First-principles data

At the r2SCAN+rVV10 level, tin-doped HfO2 in the polar Pca2_1 phase, Sn on 6.25% of cation sites ((001) film at +2% biaxial strain, one quasi-random Hf30Sn2O64 cell, uniform polarization reversal with the polar and spacer layers swapping roles) shows an average anion displacement relative to the cations of 0.496 Å and a Z* of an anion averaged over its travel of -1.85 e.
At the r2SCAN+rVV10 level, polar orthorhombic (Pca21) Hf0.75Zr0.25O2 with Al on 6.25% of the cation sites and compensating vacancies on 1.56% of the O sites (stress-free, one quasi-random Hf23Zr7Al2O63 cell, uniform polarization reversal through the tetragonal structure) (remark: the tetragonal structure is distorted) shows an average anion displacement relative to the cations of 0.472 Å and a Z* of an anion averaged over its travel of -1.95 e.
According to r2SCAN+rVV10, polar orthorhombic (Pca21) ZrO2 with Y on 3.12% of the cation sites and V on 3.12% of the cation sites (stress-free, one quasi-random Zr30YVO64 cell, uniform polarization reversal with the polar and spacer layers swapping roles) has an average anion displacement relative to the cations of 0.527 Å and a Z* of an anion averaged over its travel of -1.96 e.
According to r2SCAN+rVV10, Pca2₁ HfO2 with Al on 6.25% and W on 3.12% of the cation sites (stress-free, one quasi-random Hf29Al2WO64 cell, uniform polarization reversal with oxygen crossing the cation planes, through Pbcm) has an average anion displacement relative to the cations of 0.772 Å and a Z* of an anion averaged over its travel of -2.04 e.
According to r2SCAN+rVV10, polar orthorhombic (Pca21) Hf0.5Zr0.5O2 with Ce on 12.5% of the cation sites ((111) film at 0% biaxial strain, one quasi-random Hf14Zr14Ce4O64 cell, uniform polarization reversal with the polar and spacer layers swapping roles) has an average anion displacement relative to the cations of 0.532 Å and a Z* of an anion averaged over its travel of -1.94 e.
According to r2SCAN+rVV10, polar orthorhombic (Pca21) HfO2 with Y on 6.25% of the cation sites and compensating vacancies on 1.56% of the O sites ((111) film at +1% biaxial strain, one quasi-random Hf30Y2O63 cell, uniform polarization reversal through the tetragonal structure) (remark: the tetragonal structure is distorted) has an average anion displacement relative to the cations of 0.518 Å and a Z* of an anion averaged over its travel of -1.94 e.
According to r2SCAN+rVV10, polar orthorhombic (Pca21) Hf0.25Zr0.75O2 with Mg on 6.25% of the cation sites and compensating vacancies on 3.12% of the O sites (stress-free, one quasi-random Zr23Hf7Mg2O62 cell, uniform polarization reversal through the tetragonal structure) has an average anion displacement relative to the cations of 0.494 Å and a Z* of an anion averaged over its travel of -1.98 e.
At the r2SCAN+rVV10 level, polar orthorhombic (Pca21) Hf0.75Zr0.25O2 with Sc on 6.25% of the cation sites and compensating vacancies on 1.56% of the O sites (stress-free, one quasi-random Hf23Zr7Sc2O63 cell, uniform polarization reversal with the polar and spacer layers swapping roles) shows an average anion displacement relative to the cations of 0.548 Å and a Z* of an anion averaged over its travel of -1.95 e.